{"compound": "CrFeIr6", "space_group": "Pmma", "method": "GGA-PBEsol", "remark": "not the ground state", "net magnetization [Bohr magnetons per atom]": 0.5}
{"compound": "Fe6PtPdNi2", "space_group": "P4mm", "system": "(110) slab, slab thickness = 3.7 Å", "method": "HSE", "net magnetization [Bohr magnetons per atom]": 2.2}
{"compound": "UAsS", "space_group": "P4/nmm", "system": "(100) surface, 7.6 Å film", "method": "HISS", "net magnetization [Bohr magnetons per atom]": 0.8}
{"compound": "vanadium(II) sulfide", "space_group": "P-6m2", "system": "(11-20) slab, slab thickness = 7.8 Å", "method": "LDA", "net magnetization [Bohr magnetons per atom]": 0.4}
{"compound": "EuRu2As2", "space_group": "I4/mmm", "system": "(101) surface, 3.9 Å film", "method": "r²SCAN", "net magnetization [Bohr magnetons per atom]": 1.3}
{"compound": "Co2PtNi8", "space_group": "C2/m", "system": "(100) slab, slab thickness = 12.3 Å", "method": "GGA-PBEsol", "net magnetization [Bohr magnetons per atom]": 0.8}
{"compound": "Co4Pt5Ni", "space_group": "P4/mmm", "system": "(110) surface, 7.5 Å film", "method": "r²SCAN", "net magnetization [Bohr magnetons per atom]": 1.1}
{"compound": "LuVO3", "space_group": "Pnma", "system": "(001) surface, 10.3 Å film", "method": "HSE", "net magnetization [Bohr magnetons per atom]": 0.4}
{"compound": "K2NaCrF6", "space_group": "Fm-3m", "system": "(110) slab, slab thickness = 11.7 Å", "method": "HISS", "net magnetization [Bohr magnetons per atom]": 0.3}
{"compound": "Ti2MoMn3", "system": "(110) film, about 8 Å thick, with Fe for the outermost Mn", "method": "GGA-PBEsol", "net magnetization [Bohr magnetons per atom]": 0.2}
{"compound": "CoNiSi", "space_group": "Pnma", "system": "(110) surface, 7.3 Å film", "method": "HSE", "net magnetization [Bohr magnetons per atom]": 0.6}
{"compound": "AgTl2VCl6", "system": "film with its surfaces parallel to the (10-10) planes, thickness t ≈ 12 Å (ordered-cell indices), Br substitution at the outermost Cl sites", "method": "r²SCAN", "net magnetization [Bohr magnetons per atom]": 0.2}